r²SCAN run on Fe5Pt3Ni4 in Pm finished: DOS near EF (about ±0.4 eV) = 0.692 states/eV per atom, DOS spin polarization near EF = -57.37 %, highest spin moment of any atom = 3.143 μ_B
rSCAN run on Ba2SrTi3O9 in Amm2, N at the O position (NO) (site 3 of 5), 11.1% N doping finished: total spin moment ms of the cell = 1 μ_B, highest spin moment of any atom = 0.554 μ_B
PBE+D3 run on α-dilithium oxide(111) surface, 10.7 Å thick layer finished: ionization potential = 4.11 eV
LDA run on NbAlN2(11-20) surface in P-3m1, 7.2 Å thick layer finished: calculated energy gap = 0.00 eV